Simulation summary

band alignment in G0W0 (on r²SCAN's bands) predicts that the (0001) ordered MoSe0.5S1.5 surface (P3m1, #156) (remark: from the mean of two unlike faces; about 0.4 eV less on a face of like energy) has a G0W0 ionization potential of the most stable surface of 5.97 eV and an EA (G0W0) of 4.81 eV.